1. Zn5Al2S8 (space group I-4m2): r2SCAN+rVV10 bulk modulus 68 GPa
2. V12HfCa3O32 (space group C2/m, monoclinic): DFT-HSE06 density 3.72 g/cm³, energy above competing phases 38 meV/atom